DFT results

| formula | space group | method | volume [Å³/atom] |
|---|---|---|---|
| LiNbO3-type ZnTiO3 | R3c | MACE-MPA-0+D3(BJ) (machine-learned potential) | 10.4 |